Simulation summary

1. CuLi₂Si₂ (space group I4₁/amd, #141): r2SCAN meta-GGA density 3.23 g/cm³, energy above competing phases -2 meV/atom, cohesive energy 3.50 eV/atom, states at Fermi level 0.21 per eV per atom
2. OsSbP (space group P2₁/c, #14): r2SCAN meta-GGA density 10.52 g/cm³, energy above competing phases 78 meV/atom, cohesive energy 4.91 eV/atom
3. Zn₂CaAsP (space group P2₁/m, #11): r2SCAN meta-GGA calculated band gap 0.94 eV
4. magnesium dibromide (space group P-3m1, #164): r2SCAN meta-GGA density-of-states mass of the electrons 0.30 mₑ, electron mass in the lightest direction 0.29 mₑ, electron mass in the heaviest direction 0.35 mₑ, electrons' distance to the next band at their edge 1.51 eV, density-of-states mass of the holes in r2SCAN 2.11 mₑ, hole mass in the lightest direction 0.52 mₑ